Formula & Method & Remark & Static dielectric constant \\
\hline
amorphous Ge12Se88 & r2SCAN meta-GGA & a learned potential made the glass & 7.64 \\
amorphous Hf79Si21 oxide & r2SCAN meta-GGA & a learned potential made the glass & 15.9 \\
melt-quenched amorphous Hf-La-Al-O-N (cation ratio Hf:La:Al = 66:28:6, N/(N+O) = 0.41) & r2SCAN meta-GGA & a learned potential made the glass & 23.6 \\
amorphous Sn76In11Ga8Zn5 oxide & r2SCAN meta-GGA & a learned potential made the glass & 14.6 \\
amorphous Si58C19H16O7 at 2.457 g/cm³ & r2SCAN meta-GGA & a learned potential made the glass & 12.5 \\
amorphous Si93Zr7 oxynitride with 93% N & r2SCAN meta-GGA & a learned potential made the glass & 9.53 \\
melt-quenched amorphous hafnium silicon oxide (Si/(Hf+Si) = 0.29) & r2SCAN meta-GGA & a learned potential made the glass & 13.4 \\
melt-quenched amorphous hafnium silicon aluminum oxide (Si/(Hf+Si+Al) = 0.11, Al/(Hf+Si+Al) = 0.09) & r2SCAN meta-GGA & a learned potential made the glass & 15.6 \\